layered hexagonal AlN (layers constrained to be planar) co-doped with 2.08% Mg on the cation sublattice and 2.08% O on the anion sublattice, 0 GPa, Al47MgN47O quasirandom supercell, single configuration | r2SCAN+rVV10 (remark: not checked against measurements) | lattice constant a 3.292 Å | lattice constant c 4.140 Å
the gas-phase dissociative ionization e⁻ + Si(SiH3)3 → Si(SiH3)2⁺ + SiH3 + 2 e⁻ | B2GP-PLYP-D3(BJ)//ωB97X-D3(BJ) (remark: not checked against measurements) | thermochemical threshold energy at 0 K 10.43 eV
zinc blende GaN with Nd on 33.3% of the cation sites, stress-free, one quasi-random Ga32Nd16N48 cell | r2SCAN+rVV10 | mean Bader charge of Ga 1.59 e | mean Bader charge of Nd 1.84 e | mean Bader charge of N -1.68 e
MoO2F(ads) → MoOF(ads) + O(ads) on the Mo(321) surface | optB88-vdW//rev-vdW-DF2 (remark: the same calculation in rev-vdW-DF2 missed its lab check) | activation barrier from the adsorbed reactant 0.68 eV
clean ruthenium (0001) surface, reaction HfCp(NMe2)3 → Hf(C5H5)(NMe2)2* + NMe2* (HfCp(NMe2)3 = (cyclopentadienyl)tris(dimethylamido)hafnium) at a full inhibitor layer of butylamine (bound by BuNH2 → C4H10N* + ½ H2; 2.5 per nm²), slab cell with a surface area of 1.57 nm² | r2SCAN+rVV10 (remark: not checked against measurements; the inhibitors move aside, over an unknown barrier) | reaction energy (from the separated reactants to the adsorbed products) 0.03 eV
amorphous In-Ga-Zn-O (In:Ga:Zn = 2:1:2), O atom (bonded to 2 In, 1 Ga and 1 Zn; 2.30 Å from the defect) at an O vacancy (charge +2; the missing O was bonded to 2 In, 1 Ga and 1 Zn; nearest metals Zn at 1.9 Å, Ga at 2.0 Å, In at 2.4 Å, In at 2.6 Å and Ga at 3.3 Å) | LAK on r2SCAN geometries (remark: such values missed their lab check; a learned potential made the glass) | quadrupole coupling C_Q of ¹⁷O -2.39 MHz
gaseous Al(NEt2)3, name: tris(diethylamido)aluminium | binary-encounter-Bethe (BEB) theory on Hartree-Fock orbitals with an ωB97M-V threshold (remark: not checked against measurements) | electron-impact ionization rate coefficient (Maxwellian electrons, kT = 2 eV) 1.1e-15 m³/s | electron-impact ionization rate coefficient (Maxwellian electrons, kT = 3 eV) 7.9e-15 m³/s | electron-impact ionization rate coefficient (Maxwellian electrons, kT = 5 eV) 5e-14 m³/s | electron-impact ionization rate coefficient (Maxwellian electrons, kT = 10 eV) 2.7e-13 m³/s
BCl3(ads) → BCl2(ads) + Cl(ads) on the Cu(111) surface | RPBE//rev-vdW-DF2 (remark: the reactant is unbound in this method, so this means little) | activation barrier from the adsorbed reactant 0.23 eV
non-crystalline InGaZnO4, O atom (bonded to 1 In and 2 Zn; to 2 In and 2 Zn without the defect; 3.97 Å from the defect) at an O vacancy (charge +2; the missing O was bonded to 1 Ga and 3 Zn; nearest metals Zn at 2.1 Å, Zn at 2.1 Å, Ga at 2.1 Å, Zn at 2.3 Å and Ga at 3.1 Å) | LAK on r2SCAN geometries (remark: such values missed their lab check; a learned potential made the glass) | quadrupole coupling C_Q of ¹⁷O 4.85 MHz
tetragonal ZrO2 (P42/nmc), εxx = εyy = -3% referred to the polar phase's (011) plane, this phase's own lowest-energy orientation | r2SCAN+rVV10 (remark: not checked against measurements) | mean optical permittivity 5.06
amorphous In-Ga-Zn-O (In:Ga:Zn = 2:2:1), O atom (bonded to 1 In and 2 Ga at 1.86 to 2.17 Å), melt-quench model no. 8, without defects | LAK on r2SCAN geometries (remark: such values missed their lab check; a learned potential made the glass) | quadrupole coupling C_Q of ¹⁷O 5.21 MHz
HexSH adsorbed on Si0.5Ge0.5(100)-(2×1), with one H on each dimer atom, not dissociated, surface concentration 0.82E14 cm-2 | r2SCAN+rVV10 (remark: one random arrangement of the alloy) | net Bader charge on the adsorbate -0.02 e | vacuum level shift on adsorption -0.14 eV
bare α-Al2O3(0001), Zr atom (bonded to 4 N, and to 3 O of the surface) of intact adsorbed Zr(NMe2)4, coverage 0.73 per nm² | r2SCAN ΔSCF on r2SCAN+rVV10 geometries (remark: its lab check passed, but had no case like this; its calibration, in a metal, may not carry over; less sure for a transition metal in a compound) | core-level Zr 3d5/2 binding energy (from the vacuum level of the adsorbate-free surface, calibrated to one measured line) 186.98 eV
monoclinic hafnium oxide, P(O), 3-coordinate O site, mean O–Hf bond length 2.08 Å, spin-only moments 0 μB (charge +7) and 1 μB (charge +6) | r2SCAN meta-GGA (remark: it has rearranged away from the named sites; one charge is never the lowest (negative U); an unsure charge correction; this method missed its lab check) | transition level above valence band (+7/+6) 2.03 eV | transition level below conduction band (+7/+6) 2.56 eV
amorphous SiO2 with 4.1 OH per nm², etch step (*O)3SiF + H2O(g) → (*O)2SiF(OH) + *OH (H2O breaking the Si-O back bond), at a site where one Si atom starts bonded to F at 1.59, O at 1.60, O at 1.63, O at 1.63 Å, 1.45 nm² cell | transition-state theory on r2SCAN+rVV10 (remark: this method missed its lab check on barriers; one patch of a glass that a learned potential made; one site of one small amorphous model; the reference surface relaxed to a lower form; the surface is metastable, as it has a lower form) | log10 of the rate of crossing the barrier in s⁻¹ (from the gas at 1 Torr, per free site, 250 °C) -5.3 | log10 of the rate of crossing the barrier in s⁻¹ (from the gas at 1 Torr, per free site, 600 °C) -2.5 | log10 of the rate constant of crossing the barrier in s⁻¹ (from the adsorbed state, 25 °C) -11.7 | log10 of the rate constant of crossing the barrier in s⁻¹ (from the adsorbed state, 250 °C) -1.7 | log10 of the rate constant of crossing the barrier in s⁻¹ (from the adsorbed state, 600 °C) 3.6
Cu2O(100) surface bearing 5.6 bridging OH groups per nm², representing the native oxide of copper, reaction O-H* + MoOCl4 → O-MoOCl3* + HCl, cell footprint 1.43 nm², gas pressure set to 10 Pa | transition-state theory on HSE06-D3(BJ)//r2SCAN+rVV10 (remark: r2SCAN+rVV10 missed its lab check on sticking probabilities; a spin crossing wasn't calculated; an electron probably moves on adsorption; its electronic state is in doubt; with estimated vibrations) | log10 of the net rate per site in s⁻¹, ignoring competing reactions (150 °C) 4.1 | log10 of the net rate per site in s⁻¹, ignoring competing reactions (250 °C) 4.2 | log10 of the net rate per site in s⁻¹, ignoring competing reactions (350 °C) 4.1 | log10 of the net rate per site in s⁻¹, ignoring competing reactions (450 °C) 4.1
pristine NiAl(110), surface Al atom (bonded to 6 Ni and 4 Al, and to O of the adsorbate; level with the adsorbate-free surface's top heavy atom; one of 2 alike) beside reacted N2O (split into N2 (on Ni) and O (on Al and Ni)), 1.08 nm⁻² coverage | r2SCAN ΔSCF on r2SCAN+rVV10 geometries (remark: its lab check passed, but had no case like this; other products may be lower) | core-level Al 2p3/2 binding-energy shift (relative to the substrate's own line) 0.36 eV | initial-state part of the Al 2p3/2 shift (relative to the substrate's own line) 0.39 eV | final-state (screening) part of the Al 2p3/2 shift (relative to the substrate's own line) -0.03 eV
glassy Si2N2O, reaction Si-N + H2O → Si-OH + H-N of one molecule with one Si-N bond, for one 1.79 Å Si–N bond chosen for its low-energy transition state, attacked Si coordinated by 4 N, leaving N by 3 Si, Si–N–Si angles 93° and 156° to that bond | rev-vdW-DF2 on r2SCAN+rVV10 geometries (remark: not checked against measurements; a learned potential made the glass) | energy of the molecule beside the bond before it reacts (relative to the free gas and the empty glass) -0.37 eV
Si-Si bond breaking by a pair of HF molecules in water for silicon modeled as a SiH2(SiH3)-SiH3 cluster, adduct-free direct pathway, 1 M etchant as a preformed complex, 3 added explicit waters | DLPNO-CCSD(T)/CBS//B3LYP-D4 plus ωB97M-V/SMD solvation (remark: this method missed its lab check; the change with temperature is unreliable) | log10 of the Eyring rate per bond in s⁻¹ (80 °C, 1 mol/L of preassociated etchant) -8.8
V4P3 (Cmcm) | optB88-vdW//rev-vdW-DF2 (remark: not checked against measurements) | harmonic enthalpy of formation at 298 K (from solid V and black phosphorus) -0.827 eV/atom
gaseous TiBr2⁻, quartet, anion of: titanium dibromide | ωB97X-D3(BJ) (remark: a ground state's spin is unsure) | Ti-Br distance (center to ligand) 2.531 Å | Br-Ti-Br angle 180 degrees
silicon carbide (SiC) (F-43m), S_C at the (110) APB, with an in-plane translation away from the ideal structure, q = 0 | HSE06 on r2SCAN geometries (remark: not checked against measurements; the cell has little or no gap; the reference site may not be converged; the charge may not stay on the guest) | segregation energy (on the site nearest the fault plane, negative if bound) -0.328 eV
intermediate of the gas-phase reaction Ru(C2H5)Cp(CO)2 + SiCl(OSiH3)3 → RuCpCl(CO)2 + Si(OSiH3)3(CH2CH3), singlet, whose only reacting bonds are the old Ru-C and the new Si-C; second reactant: a molecular model of a chloride; surface modeled: silica | r2SCAN-D4//ωB97X-D3(BJ) (remark: not checked against measurements) | enthalpy at 298 K relative to the separated reactants 127.9 kJ/mol
RhCl(CO)(ads) → Rh(CO)(ads) + Cl(ads) on the Rh(111) surface | optB88-vdW//rev-vdW-DF2 (remark: this method puts whole depositions too far uphill) | reaction energy (each species adsorbed separately) 0.35 eV